DFT results

Crystal & Symmetry & System & Theory & Remark & Result \\
\hline
PdK2S2 & Immm & (001) facet, K termination above PdS2, from the bulk band edges & DFT-HSE06 & - & valence band maximum below the vacuum level 3.01 eV \\
spinel ZnGa2O4 & Fd-3m & neutral Ga vacancy, Ga-rich & DFT-r2SCAN & - & defect formation energy 9.93 eV \\
VRhAs & Pnma & Rh and V on each other's sites, charge: 0 & DFT-r2SCAN & - & ΔE for site exchange of a nearby atom pair 1.53 eV \\
Ta7AlN8 & Fm-3m & (110) facet, a half-occupied layer of Ta termination above 2 N & DFT-r2SCAN & - & vacuum work function 4.21 eV \\
CrO5P & P4/n & - & r2SCAN+U+rVV10 & - & calculated monolayer bandgap E_g 2.19 eV; calculated lowest spin-allowed direct gap of the isolated layer 2.20 eV \\
A-site-ordered perovskite V4Pd3CaO12 & - & - & DFT-r2SCAN & - & volume magnetization μ_0M 0.23 T; spin polarisation P(E_F) 100 % \\
orthorhombic VBiO4 & - & - & r2SCAN with HSE06 band edges & only lower bounds & p-type Fermi-level pinning energy relative to the valence band maximum 1.55 eV; n-type doping limit (E_CBM − E_F) 0.41 eV \\
Ba3Ti2S7 & Cmmm & - & r2SCAN+rVV10 & - & formation enthalpy -1.99 eV atom⁻¹ \\
Al4SbAs3 & P-43m & (210) surface, ending in half a plane of SbAs over Al, from the bulk band edges & r2SCAN+rVV10 & - & CBM depth below vacuum 4.61 eV \\
Ti3SiN2 & P63/mmc & - & DFT-r2SCAN & - & volume per atom 11.3 Å³ per atom \\
fergusonite LaNbO4 & C2/c & Zr on La's site, in the growth that favours it most & r2SCAN with HSE06 band edges & further charges may be stable & defect formation energy at the valence band maximum (q = +1) -2.93 eV; defect formation energy at the valence band maximum (q = 0) 1.38 eV \\
GaAlAsP & R3m & (11-20) surface, ending in GaAlAsP over GaAlAsP, from the bulk band edges & DFT-HSE06 & - & CBM depth below vacuum 3.63 eV \\
As2Se3 & P-1 & Sn substituting for As (Sn_As), site 2i at 0.06 0.13 0.16 & r2SCAN+rVV10 with HSE06 band edges & - & ZPL (e⁻ capture at q = 0) 1.36 eV; Franck–Condon shift for electron capture at charge 0 0.16 eV; mean phonon energy ħω for electron capture at q = 0 18 meV; lower bound on the Huang–Rhys factor S for electron capture in charge state 0 8.9; classical nonradiative multiphonon (NMP) barrier for electron capture in charge state 0 2.28 eV; peak photon energy emitted if electron capture by the 0 charge state is radiative 1.20 eV \\
UTm6O12 & R-3 & self-trapped hole (STH) & DFT-r2SCAN & - & self-trapping energy E_ST 0.65 eV; level position above the VBM 1.76 eV; distortion energy E_dist 1.11 eV; hopping barrier 0.05 eV \\
α-quartz GeO2 & - & F–Si defect pair (F_O–Si_Ge) & DFT-HSE06 & F_O–Si_Ge(-1) has rearranged away from the named sites & binding energy (F_O[-] + Si_Ge[0] → (F_O–Si_Ge)[-], > 0 is attractive) -0.34 eV \\
ABW-type AlRbSiO4 & - & B substituting for Si (B_Si) & DFT-HSE06 & further charges may be stable & E(0/+) - E_VBM 0.17 eV; E_CBM - E(0/+) 6.08 eV; E(-/0) - E_VBM 1.86 eV; E_CBM - E(-/0) 4.39 eV \\